Simulation summary

non-crystalline In–Ga–Zn oxide with [In]:[Ga]:[Zn] = 3:1:1, In atom (neighbours O at 2.08, 2.12, 2.17, 2.17 and 2.18 Å; nearest metal In at 3.24 Å; 2.22 Å from the defect) at an O vacancy (charge +2; the missing O was bonded to 2 In and 1 Ga; nearest metals Ga at 1.9 Å, In at 2.2 Å, In at 2.2 Å, In at 3.4 Å and In at 3.8 Å)
functional: r2SCAN ΔSCF
remark: not checked against measurements; a learned potential made the glass; includes a lasting rearrangement of the glass; without the cell's charged background, about 0.2 eV higher per unit of positive charge
core-level In 3d binding-energy shift (relative to its element's mean in the defect-free film): 0.16 eV

non-crystalline In–Ga–Zn oxide with [In]:[Ga]:[Zn] = 10:1:1, In atom (neighbours O at 2.13, 2.16, 2.19, 2.22 and 2.24 Å; H at 1.94 Å; nearest metal In at 3.18 Å; 1.94 Å from the defect) at an O vacancy holding two H (charge 0; as two H on metals; the missing O was bonded to 3 In and 1 Zn; nearest metals In at 2.1 Å, In at 2.2 Å, Zn at 2.3 Å, In at 3.1 Å and In at 3.2 Å)
functional: HSE06 ΔSCF on r2SCAN geometries
remark: not checked against measurements; a learned potential made the glass
core-level In 3d binding-energy shift (relative to its element's mean in the defect-free film): -0.23 eV